Y3C2 [R-3m] by optB88-vdW -> calculated band gap 0.0 eV
NiW2 [I4/mcm] by HISS -> calculated band gap 0.0 eV
ZnLi2Cl4 [P-42m] by SG4 -> calculated band gap 4.7 eV
HfSrO3 [R-3] by DFT-r2SCAN -> calculated band gap 5.2 eV [measured: HfSrO3 (cubic perovskite, Pm-3m): band gap = 6.1 eV]
BaGeAs2O8 [C2/m], ε_biax = -1% in the (001) plane by DFT-HSE06 -> calculated band gap 5.2 eV
IrPtO4 [Cmmm] by HSEsol (remark: doubtful: the cells may be in different spin or electronic states, so their differences needn't come from the stated change) -> calculated band gap 0.0 eV
SnBe2GeP4 [I-4], ε_biax = -1.5% in the (001) plane by DFT-HSE06 -> calculated band gap 1.5 eV
Ru3LaB2 [P6/mmm] by DFT-HSE06 -> calculated band gap 0.0 eV
HfTiSe4 [C2/m] by HSE06+D3(BJ) -> calculated band gap 0.2 eV
ZrSn2S3Te3 [P3m1] by DFT-HSE06 -> calculated band gap 0.0 eV
In2Zn3O6 [R3m], ε_biax = +3% in the (0001) plane by r²SCAN0 -> calculated band gap 3.2 eV [measured: unstrained In2Zn3O6 (lamellar, wurtzite-type ZnO slabs interspersed with InO3 lamella, R-3m): band gap = 2.6 eV]
ZrHf2Ba3O9 [P-3m1] by HISS -> calculated band gap 5.8 eV
WLu5YO12 [P1] by DFT-HSE06 -> calculated band gap 4.4 eV
TiSi2C3 [P63mc], +1% uniaxial strain along [0001] by ωB97X -> calculated band gap 6.2 eV
Ni4Au [R-3m], at 2 GPa by DFT-HSE06 (remark: doubtful: the cell isn't fully relaxed) -> calculated band gap 0.0 eV
ordered Hg0.75Zn0.25S [I-42m] by revM06 -> calculated band gap 2.4 eV